First-principles data

LDA run on cubic Laves phase Co₂Ta, +3.6% uniaxial strain parallel to [001] finished: magnetic moment per atom = 0.17 μ_B/atom
PBE run on NbV3O8 [Cmmm], +2.25% shear strain between [001] and [100] finished: magnetic moment per atom = 0.33 μ_B/atom
RPBE run on CoPtPdNi intermetallic [Pmmm, orthorhombic] finished: magnetic moment per atom = 0.85 μ_B/atom
PBE+D3(BJ) run on HfVSe₄ (hafnium vanadium selenide) [P3̄m1, trigonal], +2% biaxial strain in (0001), no Poisson relaxation finished: magnetic moment per atom = 0.18 μ_B/atom